Computed values

Q: What does HSE06 on r2SCAN geometries give for InAlP₂ (P-4m2) containing 1.4×10²¹ Ge atoms/cm³ in place of 12.5% of the Al atoms (long-range-ordered alloy, regularly spaced neutral dopants, constrained to the pristine r2SCAN cell, no SO coupling) (remark: not checked against measurements)?
A: The energy of the conduction valley at 0.21 along Γ→Z above the CBM, undoped host is 0.136 eV, the doping-induced change in the separation from the CB minimum of the conduction valley at 0.21 along Γ→Z is -0.027 eV, the energy of the R-point conduction-band valley above the conduction-band minimum (undoped host) is 0.327 eV and the doping-induced change in the energy of the R-point electron valley above the conduction band edge is 0.014 eV.

Q: What does TASK on r2SCAN geometries give for InAlP₂ (space group P-4m2) in which Sn replaces 3.12% of the Al atoms (3.4×10²⁰ cm⁻³) (long-range-ordered alloy, regularly spaced neutral dopants, constrained to the pristine r2SCAN cell, no SO coupling) (remark: not checked against measurements)?
A: The energy of the conduction valley at 0.21 along Γ→Z above the CBM, undoped host is 0.109 eV, the doping-induced change in the separation from the CB minimum of the conduction valley at 0.21 along Γ→Z is -0.012 eV, the energy of the R-point conduction-band valley above the conduction-band minimum (undoped host) is 0.103 eV and the doping-induced change in the energy of the R-point electron valley above the conduction band edge is 0.015 eV.